AcCd2BiO6 (R3), R3 ordered phase, 50% dissimilar pairs | PBEsol | E − E(R3 order, 71% unlike pairs): -5.986 meV atom⁻¹